With r2SCAN+rVV10, we obtain for amorphous (In$_2$O$_3$)$_{0.695}$(ZnO)$_{0.203}$(WO$_3$)$_{0.102}$ (remark: a learned potential made the glass) a ρ of 6.84 g/cm3.